Simulation summary

Task: estimate the DFT-LDA result for cubic Co2 Nb1 Si1 (Fm-3m, No. 225).
Answer: total magnetic moment per atom 0.33 μ_B/atom

Q: What does DFT-LDA give for monoclinic O10 Sb3 Sn2 (C2/m, No. 12)?
A: The electronic DOS in a window of about ±0.4 eV centered on the Fermi energy is 0.193 states/eV per atom.

Task: estimate the DFT (PBEsol) result for orthorhombic Fe1 Ni3 Pd1 (Cmcm, No. 63).
Answer: volume per atom 11.5 Å³ per atom

Q: What does r2SCAN+D3(BJ) give for monoclinic Cl4 S2 Sc4 Se1 Te1 (Cm, No. 8)?
A: The directional harmonic mean hole mass ⟨1/m_h*⟩⁻¹ is 0.671 m₀.

Task: estimate the revTPSS result for monoclinic Ni7 Ru1 Si8 (Cm, No. 8) (remark: doubtful: it includes the strain energy of another functional's geometry).
Answer: formation energy from the elements -0.58 eV/atom

Task: estimate the HSE06 hybrid DFT result for rhombohedral Mn2 Mo1 Ni1 O6 (R3, No. 146) (pressure: 6 GPa) (remark: doubtful).
Answer: total magnetic moment per atom 0.80 μ_B/atom

Q: What does r2SCAN+D3(BJ) give for orthorhombic F6 N1 O2 Pd1 (Cmmm, No. 65)?
A: The density is 3.644 g cm⁻³, the nearest-neighbor distance averaged over all atoms is 1.656 Å, the lattice parameter a is 6.461 Å, the unit-cell parameter b is 6.851 Å, the c is 5.485 Å and the average Pd-site bond length (6 nearest neighbors) is 1.882 Å.

Task: estimate the MS-B86bl result for monoclinic O7 Si2 Ti2 (C2/m, No. 12) (under uniaxial strain of +2.25% in the [010] direction, other dimensions fixed).
Answer: total magnetic moment per atom 0.18 μ_B/atom

Task: estimate the r2SCAN+D3(BJ) result for 4H-SnS2 (P63mc) (+2% uniaxial strain along [11-20], other dimensions held).
Answer: median optical transition energy 5.788 eV, energy relative to the unstrained structure 3.569 meV/atom and stress along the uniaxial loading direction (positive for tension) 2.514 GPa

Q: What does rVV10 give for triclinic C10H8Cl2F2N2Pt (P-1, No. 2) (pressure: 1.5 GPa)?
A: The theoretical minimum vertical band gap is 2.209 eV.

Q: What does sX-LDA give for tetragonal Fr2 Li1 Na1 Se2 (P-4m2, No. 115) (under uniaxial strain of -3% in the [100] direction)?
A: The theoretical minimum vertical band gap is 2.214 eV and the median optical transition energy is 5.746 eV.

Task: estimate the DFT (PBEsol) result for hexagonal uranium(V,VI) oxide (remark: without LO-TO splitting).
Answer: top zone-centre optical mode 573 cm-1